Calculated properties

1. Hg₃Li₂O₃ (space group Cm): r²SCAN heat of formation -0.99 eV per atom
2. O₅Sc₂Ti (space group Cc): r2SCAN+rVV10 volume 11.5 A^3/atom